{"compound": "CoAg", "space_group": "P-6m2", "system": "-3.6% uniaxial strain along [1-100]", "method": "DFT-PBE", "magnetic moment per atom [Bohr magnetons per atom]": 0.86}
{"compound": "hexagonal YMO", "space_group": "P6₃cm", "method": "PBE+U", "magnetic moment per atom [Bohr magnetons per atom]": 0.80, "lab value": "YMnO3 (hexagonal, P63cm): saturation moment per atom 0.04 μB (in a saturating field, average per Mn over oxygen-deficient strained film on Al2O3 with coexisting ferromagnetic and antiferromagnetic regions, SQUID magnetometry)"}
{"compound": "WReSe3Te", "space_group": "Imm2", "method": "PBE+D3(BJ)", "magnetic moment per atom [Bohr magnetons per atom]": 0.09}
{"compound": "copper chromium disulfide", "space_group": "R3m", "system": "+2% equibiaxial strain in (0001)", "method": "DFT-PBE", "magnetic moment per atom [Bohr magnetons per atom]": 0.75}
{"compound": "intermetallic MnPtNi₂", "space_group": "Pmmm", "method": "WC", "magnetic moment per atom [Bohr magnetons per atom]": 1.25}
{"compound": "Re2Pt2SnSb", "space_group": "R3m", "method": "DFT-PBEsol", "magnetic moment per atom [Bohr magnetons per atom]": 0.36}
{"compound": "HoPtSb", "space_group": "F-43m", "method": "DFT-PBEsol", "magnetic moment per atom [Bohr magnetons per atom]": 1.26}
{"compound": "VNbS4", "space_group": "P-6m2", "system": "-1.2% biaxial strain in the (0001) plane", "method": "optB86b-vdW", "magnetic moment per atom [Bohr magnetons per atom]": 0.16}